First-principles data

Compound  Symmetry  System  Method  Valence band maximum below the vacuum level [eV]
B2GeNi2O6(01-15) surface  R-3  O termination above NiBO2, from the bulk band edges  hybrid DFT (HSE06)  6.2